formula	space group	system	method	remark	result
Mo(110) with no preadsorbed species	-	band of the rock of CH3 bonded to Mo and Si (the 3rd highest in wavenumber of 3 such; one mode per cell) at the reacting site after the step SiHMe3 → SiMe3* + H*, computational cell 1.1 nm² in area	r²SCAN+rVV10	such values missed their lab check in r2SCAN+rVV10; the product may have lower forms	harmonic wavenumber 707 cm-1; vibrational wavenumber in the harmonic approximation with hydrogen exchanged for deuterium 529 cm-1
AlAs	-	O dopant on an As site, charge -1, Cs symmetry, local vibrational mode: the 2nd highest of 8	RPBE at r²SCAN's lattice	-	vibrational wavenumber in the harmonic approximation using a cell with 64 sites and a single k point 447 cm-1
AlN	-	N self-interstitial paired with a Ga dopant on an Al site, charge +1, Cs symmetry, local vibrational mode: the only one, mainly a stretch of N-N	RPBE at r²SCAN's lattice	-	harmonic wavenumber 1480 cm-1
clean, 2×1-reconstructed (001) face of silicon	-	band of the Sn-B stretch of BH2 bonded to Si and Sn (one mode per cell) at the reacting site after the step BH3(g) → BH2* + H* (at the two atoms of one dimer (bare Si and bare Sn)), computational cell 2.4 nm² in area	PBEsol	the product may have lower forms	harmonic wavenumber 452 cm-1
3C-SiC	F-43m	B on Si's site next to B on Si's site, 3C polytype, charge -1, Cs symmetry, local vibrational mode: the 2nd highest of 4, mostly of atoms other than the defect's B and B, in a phonon gap	HSE06 at r²SCAN's lattice	its lab check passed, but had no case like this	harmonic wavenumber 719 cm-1
α-cristobalite SiO2(101) with a single-silanol density of 4.9 nm⁻²	-	band of the Si-O stretch of OH bonded to Si (mixed with the motion of the slab's own bonds; bend of OH bonded to Si; the lower in wavenumber of 2 such; 2 modes per cell) at the reacting site after the step Mg-O-H* + HfCl4 → Mg-O-HfCl3* + HCl (earlier: MgCp2 binds at O-H and loses Cp as CpH, then H2O replaces the grafted group's Cp with OH, releasing CpH), computational cell 1.6 nm² in area	rev-vdW-DF2	such values missed their lab check in r2SCAN+rVV10; the product may have lower forms	harmonic freq. (intensity-weighted avg.) 902 cm-1
hydroxylated monoclinic HfO2(-111) with terminal and bridging OH densities of 2.3 and 2.3 nm⁻² respectively	-	band of the Hf-O stretch of OH bonded to Hf (one mode per cell) at the reacting site before the step O-H* + TiCl4 → O-TiCl3* + HCl, computational cell 1.3 nm² in area	rev-vdW-DF2	such values missed their lab check in r2SCAN+rVV10; less sure, as it couples to atoms that were held	harmonic wavenumber 517 cm-1
W(110) with no preadsorbed species	-	band of the C-O stretch of O bonded to C and W (mixed with the umbrella of CH3 bonded to C; the lower in wavenumber of 2 such; 2 modes per cell) at the reacting site after the step Ru(dmbd)(CO)3 → Ru(dmbd)(CO)2* + CO* (dmbd = 2,3-dimethylbutadiene), computational cell 1.1 nm² in area	r²SCAN+rVV10	such values missed their lab check in r2SCAN+rVV10; the product may have lower forms	harmonic freq. (intensity-weighted avg.) 1383 cm-1; vibrational wavenumber in the harmonic approximation with hydrogen exchanged for deuterium 1342 cm-1